DFT results

Within r2SCAN meta-GGA, Rb2Zn(SO4)2·6H2O [P21/c] is found to have an energy above the convex hull of 0.0 meV per atom, a cohesive energy per atom of 3.86 eV per atom and a density of 2.62 g/cm³. In the lab, it shows a density of 2.5905 g/cm³ (293 K). In1 Sc1 Sr2 Te5 [Cmc2$_{1}$, No. 36] was studied in r²SCAN+rVV10, where its In quadrupolar coupling constant C$_{Q}$ (absolute value) equals 177 MHz and its highest-frequency In NQR line equals 27.8 MHz. Pd5 Pt5 Zn2 [C2/m, No. 12] was studied in r2SCAN meta-GGA, where its bulk modulus B equals 210 GPa. Ni1 S4 Ta1 V1 [Imma, No. 74] was studied in r2SCAN meta-GGA, where its mean energy of the filled sulfur 3p states measured from the Fermi level equals -4.42 eV. The 57Fe Mössbauer spectrum of C$_{12}$H$_{7}$FeNO$_{3}$S$_{3}$ [P2$_{1}$, No. 4] was studied in r²SCAN+rVV10, where its Fe isomer shift δ (vs. α-Fe) equals -0.23 mm/s, its iron quadrupole splitting Δ equals 1.17 mm/s, its principal component of the electric field gradient at the iron site equals 6.78 ×10²¹ V/m² and its electric field gradient asymmetry η at the iron nucleus equals 0.47. Within r2SCAN meta-GGA, Ga1 La2 Pt6 Si1 [Pmmn, No. 59] is found to have a computed E$_{g}$^SOC of 0.00 eV. Cu1 La3 Pt1 [C2/m, No. 12] was studied in r2SCAN meta-GGA, where its total m$_{s}$ (with SOC) equals 0.53 μB per formula unit. Within r2SCAN meta-GGA, Co1 Ni1 Ti2 [P4/mmm, No. 123] is found to have a perceptual lightness L* of 72, a colour parameter a* of -1, a CIE 1976 b* coordinate of -9 and a CIELAB chroma C* of 9. YMnCoGe2 [I-4m2] was studied in r2SCAN meta-GGA, where its occupation n_4d per Y atom equals 2.2, its mean energy of the filled yttrium 4d states measured from the Fermi level equals -2.77 eV, its occupation n_3d per Mn atom equals 5.7, its mean energy of the filled manganese 3d states measured from the Fermi level equals -3.11 eV, its occupation n_3d per Co atom equals 7.9 and its mean energy of the filled cobalt 3d states measured from the Fermi level equals -2.05 eV. Within HSE06 hybrid DFT, Co1 Cu1 Mn1 Te3 [P2$_{1}$/m, No. 11] is found to have a computed electronic band gap of 0.00 eV. Within r²SCAN+U, Li1 Na2 Np1 O4 [P2/m, No. 10] is found to have a net magnetic moment μ of 0.25 μB per atom. Sr2CaSbO6 [P21/c] was studied in r2SCAN meta-GGA, where its principal component of the electric field gradient at the strontium site equals -3.90 ×10²¹ V/m², its electric field gradient asymmetry η at the strontium nucleus equals 0.06, its Sr quadrupolar coupling constant C$_{Q}$ (absolute value) equals 28.7 MHz, its highest-frequency Sr NQR line equals 4.79 MHz, its principal component of the electric field gradient at the calcium site equals -1.01 ×10²¹ V/m² and its electric field gradient asymmetry η at the calcium nucleus equals 0.72.